First-principles data

According to LAK, tetragonal NbO4V (I-4m2) (remark: doubtful: it includes the strain energy of another functional's geometry) has a relative total energy (P-421m phase taken as zero) of 65.32 meV per atom.